{"formula": "orthorhombic AsCuIn4LiPS4", "sg": "Pmn2_1", "xc": "HSE06", "remark": "doubtful: it includes the strain energy of another functional's geometry", "formation energy referenced to the Pmn21 phases of LiCuIn4As2S4 and LiCuIn4P2S4 [meV per atom]": 1.224}
{"formula": "monoclinic As3Cu2In8Li2PS8", "sg": "Pm", "xc": "HSE06", "remark": "doubtful: it includes the strain energy of another functional's geometry", "formation energy referenced to the Pmn21 phases of LiCuIn4As2S4 and LiCuIn4P2S4 [meV per atom]": -0.448}